Computed values

formula	space group	system	theory	remark	result
HfO2	Pca21	Mg on Hf's site next to a vacancy of O, charge -1, spin 1/2, on the O site with 3 Hf at a mean 2.10 Å, about C1 symmetry, nucleus: Hf with 7 O at 2.04 to 2.27 Å, 3.52 Å from the atom with the most spin	HSE	the electron may be partly the host's own	spin-up minus spin-down electron count in the atom's Voronoi cell 0.006 electrons; spin-up minus spin-down s occupation in the atom's PAW sphere 0.001 electrons; d-projected spin magnetization within the atom's PAW sphere 0.005 electrons
ZB indium phosphide	-	complex of a missing indium atom and phosphorus-site oxygen (V_In–O_P), charge -1, spin 1/2, about Cs symmetry, nucleus: In with 4 P at 2.53 to 2.60 Å, 6.36 Å from the atom with the most spin, mean of 2 alike	r2SCAN on HSE06 geometries	-	spin-up minus spin-down electron count in the atom's Voronoi cell 0.008 electrons
monoclinic zirconium dioxide	P21/c	complex of zirconium-site tantalum and oxygen-site carbon (Ta_Zr–C_O), charge 0, spin 1/2, on the O site with 4 Zr at a mean 2.21 Å, about C1 symmetry, nucleus: Ta with 6 O at 1.95 to 2.28 Å and 1 C at 2.04 Å, part of the defect, 2.04 Å from the atom with the most spin	HSE	this charge is never the stable one	spin-up minus spin-down electron count in the atom's Voronoi cell -0.010 electrons; spin-up minus spin-down s occupation in the atom's PAW sphere -0.016 electrons; d-projected spin magnetization within the atom's PAW sphere -0.013 electrons; atomic f spin population ρ_f (PAW sphere) 0.005 electrons
disilicon dinitride oxide (Si2N2O)	Cmc21	complex of oxygen-site fluorine and oxygen-site fluorine (F_O–F_O), charge -1, spin 1/2, about Cs symmetry, nucleus: Si with 3 N at 1.74 to 1.77 Å, 2.94 Å from the atom with the most spin, mean of 2 alike	HSE	this charge is never the stable one	spin-up minus spin-down electron count in the atom's Voronoi cell 0.025 electrons; spin-up minus spin-down s occupation in the atom's PAW sphere 0.001 electrons; atomic p spin population ρ_p (PAW sphere) 0.001 electrons; d-projected spin magnetization within the atom's PAW sphere 0.002 electrons
4H-silicon carbide	-	silicon-site platinum (Pt_Si), 4H polytype, charge -2, spin 1, on the hexagonal site of Si, about C3v symmetry, nucleus: Si with 4 C at 1.80 to 1.90 Å, 3.1 Å from the atom with the most spin, mean of 3 alike	PBEsol on HSE06 geometries	the ground state is unsure; a mean over unlike nuclei or directions	spin-up minus spin-down electron count in the atom's Voronoi cell 0.014 electrons
wurtzite gallium nitride	P63mc	complex of beryllium at an interstitial site and gallium-site manganese (Be_i–Mn_Ga), charge +1, spin 5/2, about Cs symmetry, nucleus: Mn with 4 N at 1.97 to 2.18 Å and 1 Be at 2.28 Å, part of the defect and with the most spin	HSE	-	spin-up minus spin-down electron count in the atom's Voronoi cell 4.521 electrons; spin-up minus spin-down s occupation in the atom's PAW sphere 0.041 electrons; atomic p spin population ρ_p (PAW sphere) 0.069 electrons; d-projected spin magnetization within the atom's PAW sphere 4.252 electrons
HZO (HfZrO4)	Pc	complex of hydrogen at an interstitial site and hafnium-site titanium (H_i–Ti_Hf), polar orthorhombic phase, Hf and Zr in alternate (001) planes, charge -3, spin 1, about C1 symmetry, nucleus: Hf with 7 O at 2.04 to 2.28 Å, 3.53 Å from the atom with the most spin	r2SCAN on HSE06 geometries	-	spin-up minus spin-down electron count in the atom's Voronoi cell 0.003 electrons
β-silicon nitride	P63/m	complex of silicon-site titanium and a silicon antisite on the nitrogen site (Ti_Si–Si_N), charge 0, spin 1/2, on the N site with 3 Si at a mean 1.73 Å, about Cs symmetry, nucleus: Si with 3 N at 1.78 to 1.79 Å, 2.5 Å from the atom with the most spin	DD-PBE0 on HSE06 geometries	-	spin-up minus spin-down electron count in the atom's Voronoi cell -0.020 electrons
α-quartz silica	-	complex of lithium at an interstitial site and silicon-site tin (Li_i–Sn_Si), charge 0, spin 1/2, about C1 symmetry, nucleus: Sn with 4 O at 1.96 to 2.11 Å, part of the defect and with the most spin	DD-PBE0 on HSE06 geometries	-	spin-up minus spin-down electron count in the atom's Voronoi cell 0.485 electrons
hafnium silicate (HfSiO4)	I41/amd	hafnium-site nickel (Ni_Hf), charge -1, spin 3/2, about Cs symmetry, nucleus: Ni with 6 O at 1.99 to 2.13 Å, part of the defect and with the most spin	HSE	-	spin-up minus spin-down electron count in the atom's Voronoi cell 2.187 electrons; spin-up minus spin-down s occupation in the atom's PAW sphere 0.001 electrons; atomic p spin population ρ_p (PAW sphere) -0.004 electrons; d-projected spin magnetization within the atom's PAW sphere 2.168 electrons
A-type lanthana	-	complex of oxygen-site nitrogen and oxygen-site nitrogen (N_O–N_O), charge -1, spin 1/2, on the O site with 6 La at a mean 2.73 Å and the O site with 4 La at a mean 2.39 Å, about Cs symmetry, nucleus: La with 6 O at 2.37 to 2.80 Å and 1 N at 2.74 Å, 2.74 Å from the atom with the most spin	PBEsol on HSE06 geometries	this charge is never the stable one	spin-up minus spin-down electron count in the atom's Voronoi cell -0.005 electrons
zinc-blende SiGe	-	silicon-site nickel (Ni_Si), an ordered alloy, charge +1, spin 1/2, about C3v symmetry, nucleus: Ge with 4 Si at 2.40 Å, 6.04 Å from the atom with the most spin, mean of 3 alike	r2SCAN on HSE06 geometries	sensitive to the k-mesh	spin-up minus spin-down electron count in the atom's Voronoi cell 0.023 electrons
c-silicon	-	complex of nickel at an interstitial site and a sulfur substitutional (Ni_i–S_Si), charge +1, spin 1/2, about C1 symmetry, nucleus: Si with 4 Si at 2.34 to 2.36 Å, 7.01 Å from the atom with the most spin	HSE	-	spin-up minus spin-down electron count in the atom's Voronoi cell 0.010 electrons; spin-up minus spin-down s occupation in the atom's PAW sphere 0.002 electrons; atomic p spin population ρ_p (PAW sphere) 0.002 electrons
diamond (carbon)	-	complex of an oxygen substitutional and a boron substitutional (O_C–B_C), charge -2, spin 1/2, about C1 symmetry, nucleus: C with 3 C at 1.45 to 1.47 Å, 2.95 Å from the atom with the most spin	r2SCAN on HSE06 geometries	-	spin-up minus spin-down electron count in the atom's Voronoi cell 0.117 electrons
diamond-cubic germanium	Fd-3m	gallium-vacancy complex (V_Ge–Ga_Ge), at the measured lattice, charge 0, spin 1/2, about Cs symmetry, nucleus: Ge with 4 Ge at 2.45 to 2.47 Å, 4.15 Å from the atom with the most spin	HSE	sensitive to the k-mesh	spin-up minus spin-down electron count in the atom's Voronoi cell 0.034 electrons; spin-up minus spin-down s occupation in the atom's PAW sphere 0.004 electrons; atomic p spin population ρ_p (PAW sphere) 0.017 electrons; d-projected spin magnetization within the atom's PAW sphere 0.001 electrons
rutile tin dioxide	-	tin-site yttrium (Y_Sn), charge +1, spin 1, about C2v symmetry, nucleus: Sn with 6 O at 2.00 to 2.16 Å, 2.16 Å from the atom with the most spin, mean of 2 alike	r2SCAN on HSE06 geometries	-	spin-up minus spin-down electron count in the atom's Voronoi cell -0.007 electrons
hexagonal boron nitride	-	complex of boron-site magnesium and boron-site carbon (Mg_B–C_B), at the measured lattice, charge +1, spin 1/2, about C1 symmetry, nucleus: C with 3 N at 1.31 to 1.40 Å, part of the defect, 4.02 Å from the atom with the most spin	r2SCAN on HSE06 geometries	-	spin-up minus spin-down electron count in the atom's Voronoi cell -0.001 electrons
zircon (ZrSiO4)	-	zirconium-site lanthanum (La_Zr), charge 0, spin 1/2, about C1 symmetry, nucleus: Si with 4 O at 1.61 to 1.66 Å, 2.86 Å from the atom with the most spin	HSE	the defect's images may have set the spin's place	spin-up minus spin-down electron count in the atom's Voronoi cell -0.004 electrons; spin-up minus spin-down s occupation in the atom's PAW sphere -0.002 electrons; atomic p spin population ρ_p (PAW sphere) -0.003 electrons
zinc-blende GaAs	F-43m	N on As's site next to O on As's site, charge 0, spin 1/2, about Cs symmetry, nucleus: Ga with 1 N at 2.03 Å and 3 As at 2.48 to 2.50 Å, 3.38 Å from the atom with the most spin	DD-PBE0 on HSE06 geometries	this charge is never the stable one	spin-up minus spin-down electron count in the atom's Voronoi cell 0.015 electrons
MgO	Fm-3m	Pd on Mg's site, charge +1, spin 1/2, about D4h symmetry, nucleus: Pd with 6 O at 2.05 to 2.21 Å, part of the defect and with the most spin	PBEsol on HSE06 geometries	-	spin-up minus spin-down electron count in the atom's Voronoi cell 0.550 electrons